{"compound": "monoclinic Ti₄Nb₂CN₅", "space_group": "C2/m", "system": "O_N (site 3 of 3), 1 of 15 replaced", "method": "GGA-PBEsol", "ΔE_sub [eV]": -1.57}
{"compound": "wurtzite GaP", "space_group": "P6₃mc", "system": "Te_Ga, 1 of 18 replaced", "method": "WC", "remark": "doubtful", "total magnetic moment per cell [μB]": 0.251, "highest spin moment of any atom [μB]": 0.034}
{"compound": "orthorhombic LuPdSi", "space_group": "Fdd2", "method": "PET-MAD-S 1.6 (machine-learned potential)", "average volume per atom [A^3/atom]": 18.9}
{"compound": "orthorhombic WMo₂Ge₆", "space_group": "Immm", "system": "(010)-oriented surface, 12.3 Å thick", "method": "r2SCAN meta-GGA", "E_surf [J m-2]": 1.59}
{"compound": "cubic Fe₃Ge", "space_group": "Fm3̄m", "system": "In_Fe (next to 4 Fe and 4 Ge), 4.17% In-doped", "method": "GGA-PBEsol", "near-Fermi-level density of states (DOS, window half-width ≈ 0.4 eV) [states/eV per atom]": 0.849, "spin polarization near EF [%]": -10.80, "highest spin moment of any atom [μB]": 2.558}
{"compound": "rhombohedral Ga₃Al₄P₆As", "space_group": "R3m", "system": "V_Ga⁰ (next to 3 As and 1 P), relative to the pure elements, supercell of 56 atoms", "method": "r2SCAN+rVV10", "remark": "doubtful", "formation energy [eV]": 3.71}
{"compound": "hexagonal Ni₅Cu", "space_group": "P6̄m2", "system": "(112̄0)-oriented surface, 4.9 Å thick", "method": "GGA-PBEsol", "near-Fermi-level density of states (DOS, window half-width ≈ 0.2 eV) [states/eV per atom]": 1.764, "spin polarization near EF [%]": -78.00, "highest spin moment of any atom [μB]": 0.763}
{"compound": "monoclinic Fe₄Co₄Si₃Ge", "space_group": "Pm", "method": "GGA-PBEsol", "average volume per atom [A^3/atom]": 10.7}